Relaxed structures from a DFT study of these cases, among others:
- the reaction HF(g) → HF(surface, split or whole) on initially bare bixbyite In2O3(111), after adsorbing 0.6 HF per nm²
- the reaction HF(g) → HF(surface, split or whole) on initially bare bixbyite In2O3(111), after adsorbing 1.7 HF per nm²
- the removal of one surface atom as H2O(g) on initially bare bixbyite In2O3(111), after adsorbing 1.7 HF per nm²
- the reaction HF(g) → HF(surface, split or whole) on initially bare bixbyite In2O3(111), after adsorbing 3.4 HF per nm²
- the removal of one surface atom as InF3(g) on initially bare bixbyite In2O3(111), after adsorbing 3.4 HF per nm²
- the removal of one surface atom as H2O(g) on initially bare bixbyite In2O3(111), after adsorbing 3.4 HF per nm²
- the reaction HF(g) → HF(surface, split or whole) on initially bare bixbyite In2O3(111), after adsorbing 5.1 HF per nm²
- the removal of one surface atom as InF3(g) on initially bare bixbyite In2O3(111), after adsorbing 5.1 HF per nm²

They can include metastable forms and reference structures, such as a clean host or a free molecule. Learned potentials proposed many of the starting structures, and made any amorphous part.

The surface at one coverage (FHIn48O72), relaxed in r2SCAN+rVV10 with the first 40 atoms held:
122
Lattice="14.3236 0 0 -7.1618 12.4046 0 0 0 27" pbc="T T F"
O -0.072 6.263 2
O 1.769 9.211 2
O -1.705 9.331 2
O 3.417 6.011 2.369
O -3.668 6.436 2.37
O 0.243 12.359 2.369
O 10.505 0.03 2.508
O 8.788 2.981 2.468
O 1.933 3.287 2.508
O 5.347 3.3 2.468
O 7.343 6.12 2.468
O 9.039 9.083 2.508
In -0.003 8.268 2.784
In 6.966 1.944 2.857
In 9.152 5.06 2.857
In 5.36 5.396 2.857
In -1.804 5.543 2.966
In 3.259 8.071 2.965
In -1.463 11.191 2.966
In 10.611 2.016 3.104
In 3.6 2.203 3.105
In 1.517 5.307 3.093
In 7.267 8.181 3.105
In -3.327 8.433 3.094
In 1.802 11.065 3.093
In 0.326 2.225 3.333
In -5.4 11.005 3.333
In 5.066 11.575 3.333
O 1.904 0.682 3.372
O 12.775 1.308 3.37
O 6.798 10.41 3.373
O 5.116 0.781 3.595
O 11.085 4.04 3.595
O 5.277 7.579 3.595
O -0.346 4.232 3.854
O 3.665 9.989 3.854
O -3.326 10.585 3.854
O 1.596 7.308 4.069
O -1.633 7.364 4.07
O 0.03 10.133 4.069
O 7.199 2.224 4.945
O 8.804 5.189 4.943
O 5.446 5.052 4.956
O 10.525 1.826 5.224
O 3.478 2.381 5.234
O 7.485 8.213 5.234
O 1.982 11.64 5.335
O 1.925 4.861 5.38
O -3.918 8.301 5.364
O 0.281 1.967 5.482
O -5.603 11.137 5.477
O 5.282 11.677 5.472
In 5.596 7.115 5.74
In 2.052 0.831 5.806
In 5.364 1.27 5.783
In 10.532 4 5.751
In 6.848 10.22 5.805
In 12.552 1.334 5.903
In -0.01 4.119 5.985
In 7.156 4.159 5.968
In -3.576 10.336 5.972
In 3.569 10.356 5.974
In 8.687 1.167 6.102
In 1.739 6.913 6.121
In -2.045 7.446 6.115
In 0.304 10.467 6.125
In 3.789 4.271 6.196
In 8.973 6.985 6.184
O -0.312 6.272 6.485
O 1.913 8.999 6.491
O -1.58 9.525 6.468
O -1.945 3.368 6.626
O 5.179 9.023 6.555
O -3.263 12.373 6.575
O 6.837 0.053 6.734
O 10.86 5.892 6.71
O 3.803 6.449 6.718
O 5.515 3.12 6.986
O 8.864 3.312 6.955
O 7.092 6.095 6.985
O 1.652 0.928 7.857
O 7.065 10.562 7.892
O 12.623 0.865 7.98
O 9.084 0.83 8.109
O 0.33 4.024 8.109
O -3.835 10.105 8.103
O 3.58 10.675 8.128
O 9.198 7.51 8.339
O 3.239 4.212 8.354
O 0.37 10.219 8.484
In -0.332 6.036 8.62
O 1.547 6.957 8.591
O -1.906 7.591 8.589
In 2.104 9.109 8.642
In -1.748 9.681 8.606
In 5.351 9.503 8.748
In 10.725 6.087 8.839
In 3.697 6.223 8.844
In -1.571 2.936 8.89
In -3.777 12.25 8.851
In 7.279 0.009 8.964
In 1.803 2.736 8.987
In 8.957 2.901 9.045
In 8.624 9.499 8.966
In 0.037 0.041 9.05
In 10.827 0.18 9.103
In 5.209 3.168 9.091
In 7.356 6.319 9.083
O -1.947 4.973 9.439
O 3.822 8.212 9.448
O -1.806 11.604 9.413
O 7.02 2.128 9.476
O 8.983 4.997 9.482
O 5.538 5.272 9.472
O 3.664 1.834 9.59
O 6.918 8.324 9.575
O 10.865 2.254 9.655
O 0.056 1.984 9.937
O -5.479 11.37 9.911
O 5.39 11.421 10.075
F 1.907 11.908 10.292
H 5.442 11.32 11.032

The surface at one coverage (F3H3In48O72), relaxed in r2SCAN+rVV10 with the first 40 atoms held:
126
Lattice="14.3236 0 0 -7.1618 12.4046 0 0 0 27" pbc="T T F"
O -0.072 6.263 2
O 1.769 9.211 2
O -1.705 9.331 2
O 3.417 6.011 2.369
O -3.668 6.436 2.37
O 0.243 12.359 2.369
O 10.505 0.03 2.508
O 8.788 2.981 2.468
O 1.933 3.287 2.508
O 5.347 3.3 2.468
O 7.343 6.12 2.468
O 9.039 9.083 2.508
In -0.003 8.268 2.784
In 6.966 1.944 2.857
In 9.152 5.06 2.857
In 5.36 5.396 2.857
In -1.804 5.543 2.966
In 3.259 8.071 2.965
In -1.463 11.191 2.966
In 10.611 2.016 3.104
In 3.6 2.203 3.105
In 1.517 5.307 3.093
In 7.267 8.181 3.105
In -3.327 8.433 3.094
In 1.802 11.065 3.093
In 0.326 2.225 3.333
In -5.4 11.005 3.333
In 5.066 11.575 3.333
O 1.904 0.682 3.372
O 12.775 1.308 3.37
O 6.798 10.41 3.373
O 5.116 0.781 3.595
O 11.085 4.04 3.595
O 5.277 7.579 3.595
O -0.346 4.232 3.854
O 3.665 9.989 3.854
O -3.326 10.585 3.854
O 1.596 7.308 4.069
O -1.633 7.364 4.07
O 0.03 10.133 4.069
O 7.234 2.204 4.926
O 5.451 5.034 4.926
O 8.793 5.163 4.927
O 10.536 1.829 5.222
O 3.475 2.361 5.222
O 7.466 8.21 5.222
O 1.916 4.854 5.342
O -3.919 8.315 5.342
O 1.995 11.637 5.342
O 0.284 1.964 5.497
O -5.606 11.172 5.498
O 5.313 11.669 5.497
In 5.388 1.262 5.757
In 10.532 4.035 5.757
In 5.558 7.104 5.757
In 2.045 0.862 5.853
In 12.549 1.339 5.854
In 6.884 10.198 5.853
In 0.01 4.12 5.983
In 7.159 4.133 5.958
In -3.601 10.332 5.984
In 3.583 10.353 5.984
In 8.703 1.164 6.1
In 3.816 4.281 6.099
In 1.745 6.91 6.128
In 8.959 6.955 6.1
In -2.052 7.434 6.128
In 0.3 10.461 6.128
O -0.315 6.228 6.483
O 1.921 9.018 6.483
O -1.614 9.559 6.483
O -1.946 3.372 6.585
O 5.209 9.033 6.584
O -3.271 12.4 6.584
O 6.845 0.046 6.737
O 10.856 5.905 6.737
O 3.777 6.45 6.737
O 5.577 3.057 6.947
O 8.882 3.301 6.947
O 7.018 6.041 6.947
O 12.662 0.941 7.983
O 1.644 0.964 7.983
O 7.172 10.495 7.983
O 9.114 0.83 8.105
O 3.321 4.093 8.105
O 9.043 7.478 8.104
O 0.251 3.921 8.161
O -3.894 10.223 8.161
O 3.635 10.661 8.16
O 1.495 6.961 8.501
O -1.884 7.625 8.501
O 0.381 10.219 8.501
In -0.356 6.027 8.631
In 2.115 9.083 8.631
In -1.767 9.695 8.631
In -1.703 3.048 8.771
In 5.368 9.406 8.77
In -3.673 12.351 8.77
In 7.159 12.403 8.919
In 7.316 0.01 8.957
In 8.957 2.95 9.039
In 5.236 3.169 9.039
In 3.511 6.06 8.957
In 7.285 6.281 9.04
In 10.652 6.331 8.957
In 10.832 0.176 9.107
In 1.897 2.932 9.106
In 8.75 9.292 9.106
O -2.021 5.046 9.42
O 3.798 8.131 9.42
O -1.784 11.628 9.42
O 7.044 2.122 9.468
O 8.959 5.039 9.468
O 5.475 5.239 9.468
O 3.682 1.856 9.657
O 10.871 2.261 9.657
O 6.925 8.284 9.657
O 0.052 1.946 10.078
O -5.507 11.381 10.078
O 5.444 11.478 10.078
F 2.197 4.746 10.314
F -4.152 8.124 10.314
F 1.948 11.934 10.314
H -0.054 1.969 11.035
H 5.478 11.374 11.035
H -5.434 11.461 11.036

The surface at one coverage (F6H6In48O72), relaxed in r2SCAN+rVV10 with the first 40 atoms held:
132
Lattice="14.3236 0 0 -7.1618 12.4046 0 0 0 27" pbc="T T F"
O -0.072 6.263 2
O 1.769 9.211 2
O -1.705 9.331 2
O 3.417 6.011 2.369
O -3.668 6.436 2.37
O 0.243 12.359 2.369
O 10.505 0.03 2.508
O 8.788 2.981 2.468
O 1.933 3.287 2.508
O 5.347 3.3 2.468
O 7.343 6.12 2.468
O 9.039 9.083 2.508
In -0.003 8.268 2.784
In 6.966 1.944 2.857
In 9.152 5.06 2.857
In 5.36 5.396 2.857
In -1.804 5.543 2.966
In 3.259 8.071 2.965
In -1.463 11.191 2.966
In 10.611 2.016 3.104
In 3.6 2.203 3.105
In 1.517 5.307 3.093
In 7.267 8.181 3.105
In -3.327 8.433 3.094
In 1.802 11.065 3.093
In 0.326 2.225 3.333
In -5.4 11.005 3.333
In 5.066 11.575 3.333
O 1.904 0.682 3.372
O 12.775 1.308 3.37
O 6.798 10.41 3.373
O 5.116 0.781 3.595
O 11.085 4.04 3.595
O 5.277 7.579 3.595
O -0.346 4.232 3.854
O 3.665 9.989 3.854
O -3.326 10.585 3.854
O 1.596 7.308 4.069
O -1.633 7.364 4.07
O 0.03 10.133 4.069
O 7.215 2.186 4.935
O 5.446 5.046 4.926
O 8.809 5.146 4.972
O 10.493 1.83 5.248
O 3.456 2.373 5.219
O 7.519 8.178 5.232
O 1.914 4.887 5.328
O -3.898 8.282 5.4
O 1.982 11.664 5.367
O 0.277 1.952 5.468
O -5.589 11.161 5.474
O 5.328 11.673 5.468
In 5.36 1.291 5.749
In 5.586 7.107 5.724
In 2.038 0.852 5.824
In 12.547 1.34 5.848
In 10.49 3.985 5.815
In 6.897 10.194 5.808
In 7.125 4.124 5.931
In 3.591 10.349 5.944
In -0.009 4.129 5.955
In -3.588 10.32 5.972
In 3.774 4.303 6.112
In 1.738 6.974 6.141
In 0.306 10.451 6.132
In 8.699 1.154 6.199
In 9.001 6.942 6.218
In -1.981 7.419 6.154
O 5.238 9.023 6.531
O 1.928 9.069 6.533
O -1.597 9.552 6.486
O 12.357 3.358 6.578
O -0.261 6.22 6.562
O -3.263 12.394 6.585
O 6.839 0.074 6.727
O 10.906 5.879 6.726
O 3.792 6.478 6.69
O 5.494 3.116 6.936
O 8.732 3.221 7.009
O 7.039 6.053 6.961
O 1.623 0.938 7.92
O 7.218 10.488 7.916
O 12.621 0.927 7.956
O 0.273 3.793 8.017
O 3.732 10.719 8.013
O -3.919 10.143 8.101
O 3.239 4.198 8.167
O 9.088 0.803 8.383
O 9.136 7.235 8.375
O 1.576 7.106 8.492
O -1.826 7.589 8.532
O 0.322 10.293 8.49
In -1.809 9.643 8.638
In 2.159 9.313 8.749
In 5.395 9.465 8.702
In -1.669 3.002 8.795
F 10.495 3.908 8.785
In -0.037 5.874 8.765
In -3.76 12.328 8.767
In 7.078 0.005 8.869
In -3.357 6.114 8.892
In 3.522 6.228 8.859
In 7.148 12.4 8.877
In 5.079 3.235 9.022
In 7.1 6.394 9.021
In 8.655 2.839 9.122
In 1.833 2.903 9.081
In 8.744 9.29 9.083
In 10.898 0.03 9.209
O 6.745 2.029 9.389
O 3.843 8.242 9.404
O -1.919 11.562 9.445
O -1.683 4.982 9.545
O 5.356 5.314 9.476
O 3.59 1.867 9.637
O 6.91 8.344 9.63
F 8.209 4.84 9.843
O 0.101 1.896 10.037
O 5.557 11.327 10.031
O -5.494 11.442 10
O 11.57 1.75 10.23
F 1.54 4.824 10.158
F 2.451 11.026 10.256
H 10.813 2.162 10.717
F -4.472 8.829 10.78
H -0.14 1.933 10.968
F 9.298 2.528 11.017
O 10.34 6.385 10.977
H 10.049 7.349 11.039
H 5.596 11.205 10.985
H -5.373 11.434 10.956
H 9.588 5.808 11.17

The surface at one coverage (F9H9In48O72), relaxed in r2SCAN+rVV10 with the first 40 atoms held:
138
Lattice="14.3236 0 0 -7.1618 12.4046 0 0 0 27" pbc="T T F"
O -0.072 6.263 2
O 1.769 9.211 2
O -1.705 9.331 2
O 3.417 6.011 2.369
O -3.668 6.436 2.37
O 0.243 12.359 2.369
O 10.505 0.03 2.508
O 8.788 2.981 2.468
O 1.933 3.287 2.508
O 5.347 3.3 2.468
O 7.343 6.12 2.468
O 9.039 9.083 2.508
In -0.003 8.268 2.784
In 6.966 1.944 2.857
In 9.152 5.06 2.857
In 5.36 5.396 2.857
In -1.804 5.543 2.966
In 3.259 8.071 2.965
In -1.463 11.191 2.966
In 10.611 2.016 3.104
In 3.6 2.203 3.105
In 1.517 5.307 3.093
In 7.267 8.181 3.105
In -3.327 8.433 3.094
In 1.802 11.065 3.093
In 0.326 2.225 3.333
In -5.4 11.005 3.333
In 5.066 11.575 3.333
O 1.904 0.682 3.372
O 12.775 1.308 3.37
O 6.798 10.41 3.373
O 5.116 0.781 3.595
O 11.085 4.04 3.595
O 5.277 7.579 3.595
O -0.346 4.232 3.854
O 3.665 9.989 3.854
O -3.326 10.585 3.854
O 1.596 7.308 4.069
O -1.633 7.364 4.07
O 0.03 10.133 4.069
O 7.21 2.187 4.936
O 5.465 5.045 4.917
O 8.782 5.147 4.934
O 10.513 1.816 5.249
O 3.481 2.368 5.243
O 7.508 8.203 5.224
O 1.945 4.883 5.3
O -3.878 8.286 5.371
O 1.949 11.654 5.351
O 0.309 1.932 5.516
O -5.598 11.166 5.486
O 5.299 11.69 5.492
In 5.588 7.108 5.736
In 5.346 1.323 5.783
In 10.521 3.967 5.795
In 6.879 10.216 5.824
In 2.048 0.848 5.878
In 12.55 1.331 5.894
In 7.156 4.144 5.926
In 0.052 4.152 5.95
In -3.549 10.286 5.958
In 3.543 10.324 5.967
In 3.807 4.313 6.092
In 1.765 6.984 6.138
In 8.971 6.957 6.146
In -1.996 7.351 6.139
In 0.254 10.445 6.112
In 8.693 1.155 6.155
O -1.87 3.368 6.479
O -0.244 6.227 6.537
O 5.224 9.024 6.522
O -3.282 12.341 6.538
O 10.82 5.87 6.618
O 1.855 9.081 6.581
O 6.796 0.092 6.731
O 3.813 6.452 6.694
O -1.568 9.455 6.722
O 5.589 3.159 6.98
O 8.785 3.247 6.973
O 7.053 6.064 6.972
O 7.146 10.544 7.926
O -3.983 10.133 8.036
O 3.703 10.66 8.025
O 1.74 1.021 8.116
O 12.544 1.02 8.118
O 0.291 3.945 8.072
O 3.27 4.11 8.11
O 9.044 0.86 8.301
O 9.102 7.325 8.302
F 0.624 10.679 8.276
O 1.636 7.069 8.368
O -1.961 7.175 8.456
F 4.975 1.195 8.651
In -1.564 3.094 8.726
O 10.88 3.894 8.744
In 5.373 9.45 8.713
In -3.783 12.139 8.699
In 7.01 0.208 8.847
In 10.665 5.977 8.811
In -0.088 6.073 8.794
In 3.506 6.18 8.896
In -2.043 9.194 8.885
In 2.08 9.181 8.878
In 14.276 0.014 8.96
In 9.12 2.902 9.046
In 5.1 3.36 9.042
In 7.159 6.375 9.052
In 8.74 9.286 9.132
In 1.814 3.073 9.222
In 3.537 12.289 9.276
O 3.867 8.184 9.415
O 5.386 5.374 9.495
O -1.803 11.205 9.459
O 7.046 2.413 9.649
O 6.928 8.346 9.651
F -0.071 8.688 9.681
O 8.493 4.886 9.815
O 0.033 1.986 10.084
O -1.151 4.819 10.094
F 1.835 5.092 10.124
O -5.802 11.217 10.096
O 5.439 11.42 10.074
F -3.694 8.909 10.262
O 2.415 10.783 10.349
F 10.512 1.678 10.367
O 3.541 2.742 10.408
H -1.849 11.346 10.418
H 7.056 2.136 10.58
H -1.89 5.182 10.619
H 9.054 5.172 10.566
F 3.438 0.172 10.736
H 3.608 1.82 10.734
F 7.399 0.038 10.83
H 1.627 11.143 10.79
H -5.237 11.547 10.814
F 10.718 5.91 10.854
H -0.14 2.077 11.028
H 5.511 11.225 11.015

The surface at one coverage (F12H12In48O72), relaxed in r2SCAN+rVV10 with the first 40 atoms held:
144
Lattice="14.3236 0 0 -7.1618 12.4046 0 0 0 27" pbc="T T F"
O -0.072 6.263 2
O 1.769 9.211 2
O -1.705 9.331 2
O 3.417 6.011 2.369
O -3.668 6.436 2.37
O 0.243 12.359 2.369
O 10.505 0.03 2.508
O 8.788 2.981 2.468
O 1.933 3.287 2.508
O 5.347 3.3 2.468
O 7.343 6.12 2.468
O 9.039 9.083 2.508
In -0.003 8.268 2.784
In 6.966 1.944 2.857
In 9.152 5.06 2.857
In 5.36 5.396 2.857
In -1.804 5.543 2.966
In 3.259 8.071 2.965
In -1.463 11.191 2.966
In 10.611 2.016 3.104
In 3.6 2.203 3.105
In 1.517 5.307 3.093
In 7.267 8.181 3.105
In -3.327 8.433 3.094
In 1.802 11.065 3.093
In 0.326 2.225 3.333
In -5.4 11.005 3.333
In 5.066 11.575 3.333
O 1.904 0.682 3.372
O 12.775 1.308 3.37
O 6.798 10.41 3.373
O 5.116 0.781 3.595
O 11.085 4.04 3.595
O 5.277 7.579 3.595
O -0.346 4.232 3.854
O 3.665 9.989 3.854
O -3.326 10.585 3.854
O 1.596 7.308 4.069
O -1.633 7.364 4.07
O 0.03 10.133 4.069
O 7.23 2.218 4.938
O 5.477 5.086 4.932
O 8.818 5.161 4.972
O 10.532 1.807 5.221
O 3.48 2.39 5.216
O 7.474 8.193 5.24
O 1.917 4.867 5.354
O -3.935 8.282 5.351
O 1.975 11.625 5.373
O 0.294 1.978 5.503
O -5.601 11.174 5.463
O 5.293 11.642 5.468
In 2.063 0.853 5.823
In 5.365 1.336 5.774
In 12.556 1.32 5.806
In 10.518 3.992 5.806
In 5.582 7.098 5.777
In 6.894 10.212 5.806
In -0.01 4.155 5.978
In 7.212 4.151 5.99
In -3.561 10.315 5.963
In 3.566 10.338 5.971
In 3.804 4.291 6.104
In 1.759 6.946 6.111
In -2.026 7.441 6.12
In 0.237 10.426 6.138
In 8.702 1.132 6.152
In 8.963 6.968 6.198
O -0.269 6.271 6.506
O 1.92 9.029 6.499
O -3.253 12.381 6.504
O 12.386 3.346 6.61
O 5.216 9.034 6.588
O -1.638 9.502 6.57
O 6.807 0.071 6.663
O 10.874 5.901 6.731
O 3.774 6.406 6.769
O 5.563 3.239 6.903
O 8.887 3.154 6.997
O 7.059 6.076 7.033
O 12.631 0.793 7.869
O 1.785 1.015 7.948
O 7.232 10.599 7.9
O -3.94 10.192 8.037
O 0.229 4.073 8.133
O 3.249 3.924 8.208
O 3.608 10.603 8.169
O 8.975 0.679 8.27
O 9.043 7.413 8.327
O 0.265 10.288 8.378
O 1.6 7.092 8.478
O -1.844 7.486 8.465
F 5.14 1.408 8.583
In -1.589 2.841 8.746
In -0.23 6.073 8.688
In 2.018 9.203 8.673
In 5.453 9.599 8.699
In -3.693 12.294 8.707
In -0.185 12.321 8.798
In 0.062 0.089 8.927
In 3.345 6.034 8.912
In -3.544 6.373 8.878
In -1.887 9.542 8.908
In 5.21 3.501 8.977
In 10.896 0.109 9.127
In 9.011 2.687 9.149
F 7.265 3.933 9.128
F 9.628 4.714 9.061
In 7.128 6.411 9.142
In 8.744 9.396 9.08
In 1.678 2.914 9.188
F -2.004 4.883 9.367
F 3.907 8.175 9.364
O 5.23 5.55 9.486
O 10.976 2.156 9.634
O 6.891 8.457 9.631
O -1.963 11.497 9.565
O -0.039 1.958 9.908
O -5.478 11.431 10.015
O 5.548 11.435 10.019
F 7.35 1.462 10.17
F 3.059 1.623 10.245
F 2.018 4.879 10.297
F -3.832 8.986 10.338
F -0.794 8.901 10.672
O -0.216 6.461 10.836
O 1.732 9.432 10.816
F 2.723 11.741 10.767
F 8.038 5.925 10.943
H -0.42 7.443 10.929
H 0.747 9.416 10.92
H 6.052 2.198 11.027
O 5.253 2.77 11.04
O 10.518 6.566 11.046
H 2.07 10.364 10.978
H 5.5 11.332 10.976
H -5.336 11.562 10.959
H 4.474 2.173 11.053
H -3.752 7.549 11.124
H 0.662 6.257 11.187
H 9.552 6.351 11.155
O 8.879 3.405 11.306
H 8.53 4.326 11.252
H 9.791 3.475 11.613

The surface at one coverage (F18H18In48O72), relaxed in r2SCAN+rVV10 with the first 40 atoms held:
156
Lattice="14.3236 0 0 -7.1618 12.4046 0 0 0 27" pbc="T T F"
O -0.072 6.263 2
O 1.769 9.211 2
O -1.705 9.331 2
O 3.417 6.011 2.369
O -3.668 6.436 2.37
O 0.243 12.359 2.369
O 10.505 0.03 2.508
O 8.788 2.981 2.468
O 1.933 3.287 2.508
O 5.347 3.3 2.468
O 7.343 6.12 2.468
O 9.039 9.083 2.508
In -0.003 8.268 2.784
In 6.966 1.944 2.857
In 9.152 5.06 2.857
In 5.36 5.396 2.857
In -1.804 5.543 2.966
In 3.259 8.071 2.965
In -1.463 11.191 2.966
In 10.611 2.016 3.104
In 3.6 2.203 3.105
In 1.517 5.307 3.093
In 7.267 8.181 3.105
In -3.327 8.433 3.094
In 1.802 11.065 3.093
In 0.326 2.225 3.333
In -5.4 11.005 3.333
In 5.066 11.575 3.333
O 1.904 0.682 3.372
O 12.775 1.308 3.37
O 6.798 10.41 3.373
O 5.116 0.781 3.595
O 11.085 4.04 3.595
O 5.277 7.579 3.595
O -0.346 4.232 3.854
O 3.665 9.989 3.854
O -3.326 10.585 3.854
O 1.596 7.308 4.069
O -1.633 7.364 4.07
O 0.03 10.133 4.069
O 7.187 2.192 4.93
O 5.447 5.084 4.948
O 8.828 5.144 4.968
O 3.506 2.406 5.234
O 10.488 1.835 5.256
O 1.96 4.872 5.348
O -3.924 8.228 5.337
O 7.463 8.174 5.264
O 1.962 11.663 5.374
O 0.316 1.963 5.472
O -5.612 11.171 5.476
O 5.308 11.692 5.482
In 2.065 0.871 5.796
In 5.376 1.309 5.771
In 12.561 1.366 5.774
In 5.564 7.138 5.84
In 6.895 10.206 5.837
In 10.495 3.967 5.858
In 7.124 4.143 5.896
In 0.048 4.161 5.946
In -3.574 10.265 5.922
In 3.568 10.394 5.965
In 1.782 6.953 6.127
In -1.994 7.387 6.139
In 0.227 10.434 6.121
In 8.675 1.141 6.199
In 3.809 4.308 6.186
In 8.971 6.947 6.199
O 1.946 9.068 6.436
O -1.86 3.393 6.453
O -0.248 6.222 6.543
O -1.652 9.492 6.521
O -3.264 12.372 6.465
O 5.201 9.131 6.563
O 6.832 0.082 6.749
O 10.849 5.862 6.802
O 3.802 6.404 6.798
O 5.531 3.158 7.017
O 8.665 3.195 6.97
O 7.09 5.994 7.02
O 12.692 0.896 7.899
O 1.721 1.068 7.941
O -3.98 10.142 7.965
O 7.247 10.524 7.992
O 0.277 3.925 8.082
F 10.758 2.894 8.237
O 3.562 10.748 8.212
O 3.322 4.135 8.332
O 0.247 10.193 8.325
O 9.076 0.748 8.389
O 1.552 7.147 8.386
O 9.11 7.448 8.359
O -1.791 7.475 8.432
In 2.017 9.222 8.597
In -3.725 12.193 8.576
In -1.524 2.928 8.654
In -0.138 6.007 8.787
F 6.644 8.096 8.798
F 3.906 8.199 8.819
In -1.89 9.537 8.825
In 5.375 9.725 8.754
In 0.11 0.047 8.884
In -3.471 6.361 8.927
In -0.034 12.183 8.921
In 8.802 2.795 9.033
In 5.215 3.404 9.083
In 3.251 6.138 9.1
In 7.435 6.187 9.073
In 10.989 0.236 9.165
F 3.966 1.705 9.197
In 1.827 2.959 9.215
F 9.39 4.888 9.221
In 8.832 9.394 9.178
F 6.715 1.806 9.255
O -1.961 11.534 9.37
F 7.187 4.099 9.531
O -1.921 4.87 9.557
O 5.288 5.661 9.609
O 0.051 1.943 9.983
O -5.325 11.604 9.966
O 5.609 11.577 10.002
F 1.515 5.047 10.064
F -3.586 8.981 10.24
F 11.755 1.915 10.275
H -1.927 4.903 10.525
H 5.307 5.634 10.579
F -0.775 9.016 10.708
F -0.418 6.78 10.802
H -0.636 7.9 10.795
O 2.019 9.205 10.775
H -0.09 1.95 10.937
O 5.221 9.071 10.94
F 7.764 9.371 10.894
H 5.562 11.331 10.935
H -5.227 11.597 10.925
F 0.593 11.859 10.871
F 9.063 2.444 11.002
F 7.894 6.46 11.015
F 3.328 7.033 11.015
F 2.478 2.629 11.122
O 10.478 6.571 11.093
H 2.398 8.322 11.062
H 4.691 8.257 11.069
H 1.105 9.306 11.096
H 2.057 12.056 11.143
O 4.938 3.306 11.212
H 9.492 6.451 11.216
H -3.693 7.53 11.22
H 6.167 8.903 11.161
O 3.007 12.385 11.181
H 10.052 0.919 11.431
H 4.006 2.983 11.366
H 5.597 2.665 11.649
H 6.775 0.85 11.939
H 7.592 2.129 11.924
O 6.742 1.77 12.243
